Simulation summary

TiMo2Ru3 [P4/mmm, tetragonal]
functional: DFT-PBEsol
lowest ω_opt(Γ) (< 0 if imaginary): 87.09 cm^-1

HfZrCr2Mo2 [Imm2, orthorhombic]
functional: DFT-HSE06
polycrystalline longitudinal sound velocity: 5.506 km/s
speed of sound (shear waves, polycrystal): 2.598 km/s
elastic-constant Debye temperature TD: 343.5 K

Ni5Pd [R32]
functional: SevenNet-l3i5 (machine-learned potential)
lowest ω_opt(Γ) (< 0 if imaginary): 114.1 cm^-1

CaMgRh2N2 [Fmmm, orthorhombic]
functional: PET-MAD-S 1.6 (machine-learned potential)
speed of sound (shear waves, polycrystal): 3.119 km/s
elastic-constant Debye temperature TD: 428.4 K

RbNa2P [R-3m, rhombohedral]
functional: DFT-PBEsol
enthalpy of formation: -0.2 eV/atom

TiGe [P63/mmc]
functional: DFT-r2SCAN
calculated density: 5.766 g/cm^3
mean nearest-neighbour distance: 2.602 angstrom
a-axis length: 3.857 angstrom
c-axis lattice parameter: 5.387 angstrom
avg. NN distance at the Ti site (6 neighbors): 2.602 angstrom
experiment: TiGe (orthorhombic, Pmm2): density = 5.86 g/cm³

B1 YN
functional: HSE12
calculated VBM–CBM gap: 1.4 eV
experiment: band gap = 1.5 eV

In4PAs3 [C2/m, monoclinic]
functional: PET-OMat-S (machine-learned potential)
enthalpy of formation: 0.0 eV/atom

BeAlSiP3 [Cc, monoclinic]
functional: PET-OMat-S+D3(BJ) (machine-learned potential)
volume per atom: 18 Å³/atom

In2Al3As3P2 [Imm2, orthorhombic]
functional: DD-r2SCANH+SOC
calculated VBM–CBM gap: 2.1 eV

CaCu2SiS4 [I-42m], +1.6% uniaxial strain along [100], other dimensions held
functional: DFT (LDA)
lowest ω_opt(Γ) (< 0 if imaginary): 58.64 cm^-1

MgCu2Ga [P4/mmm]
functional: DFT (LDA)
lowest ω_opt(Γ) (< 0 if imaginary): 74.22 cm^-1

Zr4PdPt [P4/mmm, tetragonal]
functional: DFT-r2SCAN
remark: without LO-TO splitting
highest-frequency Γ mode without LO–TO splitting: 230 cm^-1

Cd3HgZn2S6 [P3m1]
functional: DFT-PBEsol
lowest ω_opt(Γ) (< 0 if imaginary): 23.35 cm^-1

Rb2NaAsCl6 [Fm-3m, cubic]
functional: DFT-r2SCAN
optical transition energy (median): 8.219 eV

CsNaHgF6 [P312]
functional: DFT-r2SCAN
remark: doubtful: two programs disagree under PBEsol
lowest ω_opt(Γ) (< 0 if imaginary): -118.8 cm^-1

ZnAl2S4 [P-42m, tetragonal]
functional: MS2
enthalpy of formation: -1.1 eV/atom

Ti2AgNiAl2 [P-6m2, hexagonal]
functional: DFT-PBEsol
remark: without LO-TO splitting
highest-frequency Γ mode without LO–TO splitting: 348 cm^-1

Ag2CuAsO4 [P1]
functional: DFT-HSE06
remark: doubtful: it includes the strain energy of another functional's geometry
enthalpy of formation: -0.7 eV/atom

Mg2Zn3Se3TeS [Cm, monoclinic]
functional: DFT-PBEsol
bulk modulus B0: 55 GPa

VNi [Cmmm, orthorhombic]
functional: vdW-DF2
lowest ω_opt(Γ) (< 0 if imaginary): -58.78 cm^-1

Na2HgBr2Cl2 [Cmmm, orthorhombic]
functional: BEEF-vdW
enthalpy of formation: -1.3 eV/atom

CaCu4P2 [R-3m]
functional: AM05
density of states N(E) averaged over approximately EF ± 0.2 eV: 0.208 states/eV per atom

K2AgPO4 [I-42m, tetragonal]
functional: PET-MAD-S 1.6 (machine-learned potential)
remark: doubtful: the cell is unstable against strain in DFT
C11: 67.36 GPa
C12: 48.48 GPa
C13: 41.18 GPa
C33: 110.2 GPa
C44: -16.76 GPa